Computed values

compound & case & theory & remark & ¹⁷O quadrupole coupling C_Q (eQV_zz/h) [MHz] \\
\hline
non-crystalline InGaZnO$_{4}$ & O atom (bonded to 2 Ga and 1 Zn; 2.94 Å from the defect) at an O vacancy (charge 0; the missing O was bonded to 1 Ga and 2 Zn; nearest metals Zn at 1.6 Å, Ga at 1.7 Å, Zn at 1.8 Å, Zn at 2.7 Å and Zn at 3.3 Å) & LAK on r²SCAN geometries & such values missed their lab check; a learned potential made the glass & 4.11 \\